Computed values

1. Sc4SnBiN2 [P-6m2], P substituting for N, 1 in 8: r2SCAN+D3(BJ) substitution energy 1.60 eV
2. Ga4CoRu3La2 [C222, no. 21], Ir_{Ru} (site 2 of 3), sublattice concentration 1/9: GGA-PBEsol substitution energy -0.88 eV
3. W3NbSe7Te [P3m1, no. 156], S_{Se} (site 4 of 7), sublattice concentration 1/21: r2SCAN+D3(BJ) substitution energy -0.55 eV
4. cubic Hf3N4, Ir_{Hf}, sublattice concentration 1/12: mBEEF (remark: doubtful: it includes the strain energy of another functional's geometry) substitution energy 7.49 eV
5. Ag2CaO4 [I41/a, no. 88], Cu_{Ag}, sublattice concentration 1/8: HSE substitution energy -1.36 eV
6. C15 Co2Nb, Cd_{Nb}, sublattice concentration 1/8: GGA-PBEsol (remark: doubtful: the cells may be in different spin or electronic states, so their differences needn't come from the stated change) substitution energy 1.00 eV
7. NiSc7Cl12 [R-3, no. 148], Ca_{Sc} (next to 6 Cl), sublattice concentration 1/14: SOGGA11 (remark: doubtful: it includes the strain energy of another functional's geometry) substitution energy -1.68 eV
8. Ni2PtMnN [P4/mmm, no. 123], Cu_{Mn}, sublattice concentration 1/8: BEEF-vdW (remark: doubtful: it includes the strain energy of another functional's geometry) substitution energy 1.23 eV
9. Al3Sr3Ge2SbO14 [P321, no. 150], Ag_{Sr}, sublattice concentration 1/6: HSE (remark: doubtful: it includes the strain energy of another functional's geometry) substitution energy 8.49 eV
10. Sn2AuLa5 [Pbam, no. 55], As_{Sn}, sublattice concentration 1/8: r2SCAN+SOC (remark: doubtful: it includes the strain energy of another functional's geometry) substitution energy -0.99 eV
11. Zn4Th [I4/mmm, no. 139], Al_{Zn} (4-fold site), sublattice concentration 1/20: N12 (remark: doubtful: it includes the strain energy of another functional's geometry) substitution energy -0.45 eV
12. SnGe8C [Cm, no. 8], In_{Ge} (site 4 of 8), sublattice concentration 1/24: r²SCAN substitution energy 0.70 eV
13. BaNb4O6 [P4/mmm], Sn substituting for Nb (5-fold site), 1 in 16: PET-OMAD-S (machine-learned potential) substitution energy 3.42 eV
14. Sn3ZrS4Se4 [C2/m, no. 12], Te_{S} (next to 2 Sn and 1 Zr), sublattice concentration 1/8: N12 (remark: doubtful: it includes the strain energy of another functional's geometry) substitution energy 0.58 eV
15. Zn5HgSe3Te3 [Cm, no. 8], Cl_{Te} (site 2 of 3), sublattice concentration 1/9: r2SCAN+D3(BJ)-ATM (remark: doubtful) substitution energy 0.34 eV
16. La3Rh2 [R-3], Hf substituting for La (4-fold site), 1 in 18: HSE substitution energy 0.60 eV
17. Co3Ni5 [Cmmm], Au substituting for Ni (site 3 of 3), 1 in 20: SOGGA (remark: doubtful: it includes the strain energy of another functional's geometry) substitution energy 0.76 eV
18. InZnZr4C2 [P-6m2, no. 187], Au_{Zn}, sublattice concentration 1/4: r2SCAN+SOC substitution energy -0.83 eV
19. Cu2C3S3 [P-1, no. 2], Sb_{C} (site 1 of 3), sublattice concentration 1/12: r2SCAN+SOC (remark: doubtful: it includes the strain energy of another functional's geometry) substitution energy 2.98 eV
20. Y4SiPTe2 [P2/m, no. 10], Sn_{Si}, sublattice concentration 1/4: GGA-PBEsol substitution energy 0.43 eV
21. HfAs [R3m, no. 160], Zr_{Hf} (site 2 of 2), sublattice concentration 1/14: HSE substitution energy -0.45 eV
22. Mn5Si3-type Ti5Si3, Hf_{Ti} (8-fold site), sublattice concentration 1/30: PET-OMAD-S (machine-learned potential) substitution energy 0.64 eV
23. Ni2Si3 [P63/mmc], Co substituting for Ni, 1 in 12: SevenNet-l3i5 (machine-learned potential) substitution energy -0.22 eV
24. WTaS2Se2 [R3m, no. 160], Cl_{Se} (next to 3 W), sublattice concentration 1/8: r²SCAN (remark: doubtful: it includes the strain energy of another functional's geometry) substitution energy 0.64 eV